Simulation summary

- reaction Co(iPr-amd)2* → Co(CH3CH(CH3)NC(CH2)NCH(CH3)CH3)(iPr-amd)* + H* on Si-terminated CoSi2(111) precovered with 0.7 iPr-amd per nm², 1.49 nm² cell, iPr-amd: N,N'-diisopropylacetamidinate: harmonic transition-state theory on rev-vdW-DF2 (remark: this method missed its lab check on clean surfaces' barriers; the barrier may be far too high, as the path may not begin at the reactant's lowest pose; may be too fast, as any rise to the separated fragments isn't counted) lg(k_fwd/s⁻¹) at 200 °C 4.2, lg(k_fwd/s⁻¹) at 300 °C 6.5, lg(k_fwd/s⁻¹) at 400 °C 8.2, log₁₀ of the reaction probability per gas-surface collision at 300 °C, without blocking by the layer -5.0
- a free-standing (111) film of 6 cation layers cut from cubic (fluorite, Fm-3m) CeO2, 1×2 cell, bare, doped with 2 Gd for Ce and 1 O vacancy per 102 Å² cell, dopants in the outermost cation layer: one-shot HSE06 on r²SCAN+rVV10 orbitals and geometries (remark: not checked against measurements) solution energy (taking up bixbyite Gd2O3 and giving off fluorite CeO2) 0.172 eV per Gd